[r2SCAN] K₂TeSe₂ (Cmc2₁, no. 36): formation energy with respect to competing phases = -37 meV atom⁻¹
[r2SCAN] CaLa₅Al₂ (Amm2, no. 38): formation energy with respect to competing phases = 35 meV atom⁻¹, DOS at E_F = 1.08 per eV per atom
[r2SCAN] HfTiMo (Imma, no. 74): formation energy with respect to competing phases = 27 meV atom⁻¹, DOS at E_F = 1.33 per eV per atom
[r2SCAN] RhIr3Al4 (P4/mmm): formation energy with respect to competing phases = -1 meV atom⁻¹, DOS at E_F = 0.24 per eV per atom
[r2SCAN+rVV10] SnWO₄ (P2₁/c, no. 14): formation energy with respect to competing phases = 64 meV atom⁻¹